When a substitutional F dopant (FCu) in Cu (space group Fm-3m, no. 225) is calculated with RPBE + defect scattering theory (remark: another form has nearly the same energy), the residual resistivity per atomic percent in the dilute limit is 5.00 μΩ cm per at.%.

We ran r2SCAN on orthorhombic Pca2_1 ZrO2 with Gd and Ga on 3.12% and 3.12% of the cation sites and compensating V_O on 1.56% of the O sites (σ = 0, Zr30GdGaO63 SQS (one configuration), homogeneous P reversal through Pbcm, O anions traversing the metal planes) (remark: the same calculation in r2SCAN+rVV10 missed its lab check; real films switch at far lower fields) and found that its intrinsic coercive field from the maximum slope of the switching path, forward is 13.9 MV/cm and its intrinsic coercive field from max. dE/dP along the path, backward switching is 13.3 MV/cm.

We ran rev-vdW-DF2 on the reaction MoF* + H* → Mo* + HF* on Si-terminated Mo5Si3(110) (remark: this method puts whole depositions too far uphill) and found that its reaction energy at infinite separation of the adsorbed species is 2.32 eV.

When an antipolar o-HfO2 (100) film (Pbca, freestanding, 6 cation layers thick) (orientation given for a 10.0 × 5.2 × 5.0 Å bulk cell, excess oxygen bound as peroxide, 2 O per 26 Å² cell on each surface) is calculated with r²SCAN+rVV10 (remark: not checked against measurements), the average bond length d_avg in cation layer 1 counted from the side where the vacuum level is higher is 2.100 Å, the average bond length d_avg in cation layer 2 counted from the side where the vacuum level is higher is 2.130 Å, the average bond length d_avg in cation layer 3 counted from the side where the vacuum level is higher is 2.132 Å, the average bond length d_avg in cation layer 4 counted from the side where the vacuum level is higher is 2.127 Å, the average bond length d_avg in cation layer 5 counted from the side where the vacuum level is higher is 2.120 Å and the average bond length d_avg in cation layer 6 counted from the side where the vacuum level is higher is 2.224 Å.